(21-30) ruthenium grain boundary; r2SCAN (VASP, on a learned potential's structure, cutoff ev: 450, mesh ang: 45, semicore: True); boundary energy 1.942 J/m²
second structural variant of the Σ9(221) Mo boundary; r2SCAN meta-GGA; boundary energy 2.316 J/m²; excess volume 0.255 Å; specific resistance 0.935 fΩ m²
Cu Σ13(320) grain boundary; PET-MAD (a learned potential); boundary energy 0.83 J/m²; excess volume 0.247 Å